When an N vacancy with added H near the interface of Al2O3 on GaN(0001) (0.9 Å into the GaN from interface 2, the N face, (000-1), of GaN against Al2O3) is calculated with HSE (remark: one site in one model), the net spin moment (charge state 0) is 0.00 μB, the length of the H atom's shortest bond, to Ga (charge state 0) is 1.646 Å and the intrinsic atomic orbital (IAO) charge of the H atom (charge state 0) is -0.21 e.

We ran HSE on an O vacancy with added N near the interface of amorphous HfO2 on amorphous SiO2 (1.2 Å into the amorphous HfO2 from interface 1) (remark: one site in one model) and found that its net spin moment (charge state +2) is 1 μB, its length of the N atom's shortest bond, to O (charge state +2) is 1.303 Å, its intrinsic atomic orbital (IAO) charge of the N atom (charge state +2) is -0.33 e and its largest Hirshfeld spin of one atom, on N (charge state +2) is 0.57 μB.

When an O vacancy near the interface of orthorhombic Hf0.5Zr0.5O2(100) on amorphous Al2O3 (0.1 Å into the orthorhombic Hf0.5Zr0.5O2 from interface 2, at a site bonded to 1 Al + 1 Hf + 1 Zr) is calculated with HSE (remark: one site in one model), the net spin moment (charge state 0) is 0.00 μB and the shortest distance across the vacancy, Al-Hf (charge state 0) is 3.08 Å.

When interstitial carbon near the 4H-SiC(11-20)/SiO2 interface (located 0.7 Å inside the amorphous SiO2 layer from interface 2, coordinated by 1 C + 1 O at charge +2 and by 1 O + 2 Si at charge -2) is calculated with HSE (remark: one site in one model), the net spin moment (charge state +1) is 1 μB, the length of the C atom's shortest bond, to O (charge state +1) is 1.181 Å, the intrinsic atomic orbital (IAO) charge of the C atom (charge state +1) is 0.24 e and the largest Hirshfeld spin of one atom, on O (charge state +1) is 0.35 μB.

We ran HSE on interstitial O near the interface of amorphous HfO2 on amorphous In3GaZn2O8 (5.1 Å into the amorphous HfO2 from interface 1, bonded to 2 Hf + 1 O at charge 0, bonded to 3 Hf at charge -2) (remark: one site in one model) and found that its net spin moment (charge state -1) is 1 μB, its length of the O atom's shortest bond, to Hf (charge state -1) is 2.149 Å, its intrinsic atomic orbital (IAO) charge of the O atom (charge state -1) is -0.50 e and its largest Hirshfeld spin of one atom, on O (charge state -1) is 0.70 μB.

When N on O's site near the interface of SiO2 on Si(001) (0.3 Å into the Si from interface 2, at a site bonded to 2 Si) is calculated with HSE (remark: one site in one model), the net spin moment (charge state 0) is 1 μB, the length of the N atom's shortest bond, to Si (charge state 0) is 1.640 Å, the intrinsic atomic orbital (IAO) charge of the N atom (charge state 0) is -1.02 e and the largest Hirshfeld spin of one atom, on N (charge state 0) is 0.28 μB.

We ran HSE on a Si vacancy near the interface of HfO2/SiO2 on Si0.75Ge0.25(001) strained to Si (4.5 Å into the Si0.75Ge0.25 from interface 4, the lower (001) face of Si0.75Ge0.25 against SiO2, at a site bonded to 1 Ge + 3 Si) (remark: one site in one model) and found that its net spin moment (charge state +1) is 1 μB, its shortest distance across the vacancy, Si-Ge (charge state +1) is 3.61 Å and its largest Hirshfeld spin of one atom, on Si (charge state +1) is 0.48 μB.

When an O vacancy near the interface of ZrO2/SiO2 on the Si(001) substrate (0.1 Å into a-SiO2 from interface 3, where SiO2 meets ZrO2 (second interface), site with 3 bonds to Zr) is calculated with HSE (remark: one site in one model), the net spin moment (charge state 0) is 0.00 μB and the shortest distance across the vacancy, Zr-Zr (charge state 0) is 3.09 Å.

We ran HSE on O interstitial near the amorphous HfO2/amorphous Al2O3 interface (0.9 Å into the amorphous HfO2 from interface 1, bonded to 1 Hf + 1 O at charge +2, bonded to 2 Al + 1 Hf at charge -2) (remark: one site in one model) and found that its net spin moment (charge state 0) is 0.00 μB, its length of the O atom's shortest bond, to O (charge state 0) is 1.454 Å and its intrinsic atomic orbital (IAO) charge of the O atom (charge state 0) is -0.39 e.

When O interstitial near the amorphous ZrO2/amorphous Al2O3 interface (host a-ZrO2, depth from interface 2: 3.2 Å, bonded neighbors: 2 O at q = +2, 3 Zr at q = -2) is calculated with HSE (remark: one site in one model; its depth differs with its charge), the net spin moment (charge state +2) is 0.00 μB, the length of the O atom's shortest bond, to O (charge state +2) is 1.395 Å and the intrinsic atomic orbital (IAO) charge of the O atom (charge state +2) is -0.02 e.

When one S atom on free-standing monolayer 1H-WS2 with two S vacancies, one in each face and as close as they can be (at the maximum of the minimum-energy path through the sheet) is calculated with rev-vdW-DF2 on r2SCAN+rVV10 geometries (remark: bonds of the sheet break open; changing places with one of the sheet's atoms may be far easier), the net spin moment is 2 μB.

We ran RPBE-D3(0) on r2SCAN+rVV10 geometries on one Br atom on isolated single-layer h-BN with a tetravacancy of one N and its three neighbours, functionalized with 6 H atoms, one on each rim atom (placed at its deepest site) and found that its net spin moment is 1 μB.

When an Al vacancy near the Si3N4/polar-Al0.25Ga0.75N interfaces (5.8 Å deep in Al0.25Ga0.75N, measured from interface 1 (metal-polar (0001) face of Al0.25Ga0.75N against Si3N4), 4 N neighbours) is calculated with HSE (remark: one site in one model; the defect moves or rebonds away from this site), the net spin moment (charge state +3) is 0.00 μB and the shortest distance across the vacancy, N-N (charge state +3) is 1.26 Å.

We ran HSE on H_i in the interfacial region of GeO2 on Ge(001) (host a-GeO2, depth from interface 1: 0.3 Å, bonded neighbors: 1 O at q = +1, 1 Ge at q = -1) (remark: one site in one model; the H stays a proton, with its electrons on the stack's own atoms) and found that its net spin moment (charge state 0) is 1 μB, its length of the H atom's shortest bond, to O (charge state 0) is 0.974 Å, its intrinsic atomic orbital (IAO) charge of the H atom (charge state 0) is 0.38 e and its largest Hirshfeld spin of one atom, on Ge (charge state 0) is 0.32 μB.

When N-on-O substitution near the SiO2/polar Al0.25Ga0.75N interfaces (1.3 Å into a-SiO2 from interface 1, where SiO2 meets the metal-polar (0001) face of Al0.25Ga0.75N, neighbours: 1 Ga, 2 Si) is calculated with HSE (remark: one site in one model), the net spin moment (charge state 0) is 1 μB, the length of the N atom's shortest bond, to Si (charge state 0) is 1.798 Å, the intrinsic atomic orbital (IAO) charge of the N atom (charge state 0) is -0.69 e and the largest Hirshfeld spin of one atom, on N (charge state 0) is 0.72 μB.

We ran HSE on an O interstitial near the Al2SiO5/GaN(0001) interface (0.4 Å into the amorphous Al2SiO5 from interface 2, the N face, (000-1), of GaN against Al2SiO5, bonded to 1 H + 1 N at charge 0, bonded to 2 Al at charge -2) (remark: one site in one model; the defect moves or rebonds away from this site) and found that its net spin moment (charge state -1) is 1 μB, its length of the O atom's shortest bond, to H (charge state -1) is 0.959 Å, its intrinsic atomic orbital (IAO) charge of the O atom (charge state -1) is -0.79 e and its largest Hirshfeld spin of one atom, on N (charge state -1) is 0.76 μB.

We ran HSE on an Se-substituted N dangling bond with two Si back-bonds near the Si3N4/polar GaN interfaces (5.4 Å deep in a-Si3N4 on Ga-face GaN (0001), interface 1) (remark: one site in one model) and found that its net spin moment (charge state +1) is 1 μB, its length of the Se atom's shortest bond, to Si (charge state +1) is 2.264 Å, its intrinsic atomic orbital (IAO) charge of the Se atom (charge state +1) is 0.02 e and its largest Hirshfeld spin of one atom, on Se (charge state +1) is 0.54 μB.

We ran HSE on V_O–N complex near the a-Al2O3/a-InGaZn4O7 interface (at a depth of 0.2 Å in amorphous Al2O3 from interface 1) (remark: one site in one model; the defect moves or rebonds away from this site) and found that its net spin moment (charge state +4) is 1 μB, its length of the N atom's shortest bond, to O (charge state +4) is 1.307 Å, its intrinsic atomic orbital (IAO) charge of the N atom (charge state +4) is 0.11 e and its largest Hirshfeld spin of one atom, on N (charge state +4) is 0.47 μB.